{"formula": "Ag9O2F14", "sg": "P1, triclinic", "xc": "r2SCAN+rVV10", "valence band edge splitting ΔEv between spin channels [eV]": 0.04, "absolute difference between majority- and minority-spin CBM energies [eV]": 0.07}
{"formula": "Pu2N2F7", "sg": "Cmmm, orthorhombic", "xc": "r2SCAN+rVV10", "valence band edge splitting ΔEv between spin channels [eV]": 4.09, "absolute difference between majority- and minority-spin CBM energies [eV]": 1.63}
{"formula": "TcSr2H6", "sg": "Fm-3m, cubic", "xc": "DFT-r2SCAN", "valence band edge splitting ΔEv between spin channels [eV]": 0.40, "absolute difference between majority- and minority-spin CBM energies [eV]": 1.57}
{"formula": "Co3K6Cl14", "sg": "P1, triclinic", "xc": "r2SCAN+U+rVV10", "valence band edge splitting ΔEv between spin channels [eV]": 0.28, "absolute difference between majority- and minority-spin CBM energies [eV]": 3.27}
{"formula": "Pu2CeCs3Se6", "sg": "C2/m, monoclinic", "xc": "r2SCAN+rVV10", "valence band edge splitting ΔEv between spin channels [eV]": 1.63, "absolute difference between majority- and minority-spin CBM energies [eV]": 0.75}
{"formula": "Mn2FeO4", "sg": "C2/c", "xc": "r2SCAN+U", "valence band edge splitting ΔEv between spin channels [eV]": 0.97, "absolute difference between majority- and minority-spin CBM energies [eV]": 1.74}
{"formula": "Ce2NHCl2", "sg": "Ibam, orthorhombic", "xc": "DFT-r2SCAN", "valence band edge splitting ΔEv between spin channels [eV]": 2.37, "absolute difference between majority- and minority-spin CBM energies [eV]": 0.58}
{"formula": "V4CsS8", "sg": "C2, monoclinic", "xc": "DFT-r2SCAN", "valence band edge splitting ΔEv between spin channels [eV]": 0.08, "absolute difference between majority- and minority-spin CBM energies [eV]": 0.46}
{"formula": "xenotime YbPO4", "xc": "DFT-r2SCAN", "valence band edge splitting ΔEv between spin channels [eV]": 0.17, "absolute difference between majority- and minority-spin CBM energies [eV]": 5.84}